DFT results

r2SCAN+U predicts that the (101̄0) surface plane of V₂MnAg₂BaO₈ (No. 147) (outermost layer O (out of AgVO₂), subsurface AgVO (out of AgVO₂) and O, from the bulk band edges) has an EA of 3.77 eV.
r2SCAN meta-GGA predicts that the (10-10) surface of MgCN2 (P63/mmc) (ending in CN2 over 2 Mg, from the bulk band edges) has an EA of 2.29 eV.
r2SCAN meta-GGA gives the (010) surface plane of orthorhombic MgGeN₂ (No. 33) (outermost layer N, subsurface MgGe, from the bulk band edges) an EA of 2.58 eV.
r2SCAN meta-GGA gives the (120) surface of PbAl2O4 (Ama2) (ending in half a plane of O over O and Al, from the bulk band edges) an EA of 2.40 eV.
r2SCAN meta-GGA gives the (101) surface plane of MgB₄ (No. 62) (outermost layer B, subsurface Mg, from the bulk band edges) an EA of 2.10 eV.
r2SCAN+rVV10 gives the (101) surface plane of CdMgTe₂ (No. 6) (outermost layer MgTe (out of CdMgTe2), subsurface CdMgTe2, from the bulk band edges) an EA of 3.31 eV.
HSE06 hybrid DFT gives the (010) surface plane of SnZnSbP (No. 9) (outermost layer SnSb, subsurface P, from the bulk band edges) an EA of 4.02 eV.
HSE06 hybrid DFT gives the (101) surface plane of CrSrF₄ (No. 140) (outermost layer F, subsurface Sr, from the bulk band edges) an EA of 0.28 eV.
r2SCAN+U predicts that the (010) surface plane of VNiO₃ (No. 2) (outermost layer O, subsurface Ni, from the bulk band edges) has an EA of 4.27 eV.
r2SCAN+rVV10 gives the (20-1) surface of Ag2In2SeS3 (C2) (ending in S over In, from the bulk band edges) an EA of 5.20 eV.
HSE06 hybrid DFT gives the (210) surface plane of cubic perovskite SnSrO₃ (outermost layer a half layer of SrO, subsurface SnO₂, from the bulk band edges) an EA of 2.63 eV.
r2SCAN meta-GGA predicts that the (101̄) surface plane of MgSrB₂O₅ (No. 14) (outermost layer a half layer of Sr, subsurface Mg, O, O, O, B₄O₄, O, O, O, Mg and 2 Sr, from the bulk band edges) has an EA of -0.52 eV.
HSE06 hybrid DFT predicts that the (010) surface plane of Zn₂La₂O₅ (No. 62) (outermost layer O, subsurface La, from the bulk band edges) has an EA of 0.49 eV.
HSE06 hybrid DFT gives the (011̄) surface plane of Ti₂Se₉ (No. 2) (outermost layer 3 Se, subsurface Se, from the bulk band edges) an EA of 4.34 eV.
HSE06 hybrid DFT predicts that the (11-1) surface of H-LaBO3 (P21/m) (ending in O over O and O, from the bulk band edges) has an EA of 0.79 eV.
r2SCAN meta-GGA predicts that the (311) surface plane of half-Heusler SnAuY (No. 216) (outermost layer a half layer of Au, subsurface Sn, from the bulk band edges) has an EA of 3.90 eV.
r2SCAN meta-GGA gives the (101̄4) surface plane of ZrNb₃P₆O₂₄ (No. 146) (outermost layer O, subsurface 3 O, from the bulk band edges) an EA of 6.27 eV.
HSE06 hybrid DFT gives the (01-12) surface of NaSr3TaO6 (R-3c) (ending in half a plane of NaSr over O, from the bulk band edges) an EA of -1.58 eV.
r2SCAN meta-GGA predicts that the (100) surface plane of SrB₄O₇ (No. 31) (outermost layer SrO, subsurface B, from the bulk band edges) has an EA of -2.98 eV.
r2SCAN meta-GGA predicts that the (011̄20) surface plane of Ga₄CdP₄S (No. 160) (outermost layer CdGa₄P₄, subsurface S, from the bulk band edges) has an EA of 3.59 eV.
HSE06 hybrid DFT predicts that the (001) surface plane of Mg₂Si₂AsP₃ (No. 5) (outermost layer a half layer of As, subsurface Mg, from the bulk band edges) has an EA of 3.26 eV.
r2SCAN meta-GGA predicts that the (001) surface plane of SrGa₂P₄O₁₄ (No. 2) (outermost layer a half layer of Ga, subsurface O, from the bulk band edges) has an EA of 2.64 eV.
r2SCAN+rVV10 predicts that the (100) surface plane of Ba₅P₄ (No. 62) (outermost layer 2 Ba, subsurface 2 Ba and P, from the bulk band edges) has an EA of 1.05 eV.
r2SCAN+rVV10 predicts that the (010) surface of BiTe2Br4 (P-1) (ending in Te over Br, from the bulk band edges) has an EA of 5.20 eV.
r2SCAN meta-GGA predicts that the (11-1) surface of Zr(C2O4)(OH)2 (C2/c) (ending in H over O, from the bulk band edges) has an EA of 3.65 eV.
r2SCAN meta-GGA predicts that the (101) surface plane of Cu₂Bi₂O₂TeS (No. 99) (outermost layer S, subsurface Cu, from the bulk band edges) has an EA of 4.57 eV.
HSE06 hybrid DFT gives the (110) surface plane of ScInP₂O₈ (No. 119) (outermost layer 2 O, subsurface InP, from the bulk band edges) an EA of 3.30 eV.
r2SCAN meta-GGA predicts that the (101̄) surface plane of monoclinic SrC₂ (outermost layer C, subsurface Sr, from the bulk band edges) has an EA of 2.69 eV.
HSE06 hybrid DFT predicts that the (10-10) surface of SrGaGeH (P3m1) (ending in GaH over Ge, from the bulk band edges) has an EA of 4.18 eV.
r2SCAN meta-GGA predicts that the (101) surface plane of MgCu₂GeSe₄ (No. 121) (outermost layer a half layer of Mg, subsurface Se, from the bulk band edges) has an EA of 4.95 eV.
HSE06 hybrid DFT gives the (010) surface plane of beta-ReCl₄ (No. 13) (outermost layer 2 Cl, subsurface 2 Cl, from the bulk band edges) an EA of 5.12 eV.
r2SCAN+U gives the (110) surface plane of PtCoAgO₄ (No. 74) (outermost layer a half layer of Ag, subsurface O, from the bulk band edges) an EA of 4.14 eV.